DFT results

Within GGA-PBE, MgVPt (F-43m) is found to have a largest atomic moment of 1.70 μB, a magnetisation of 0.00 T, a size of the spin polarisation at Fermi level of 0.0 % and a lead of parallel spins over the best other order of -95 meV per magnetic atom.
CaPdSi3 (I4mm) was studied in isotropic Eliashberg theory in r2SCAN, where its superconducting temperature by isotropic Eliashberg theory in r2SCAN equals 3.6 K.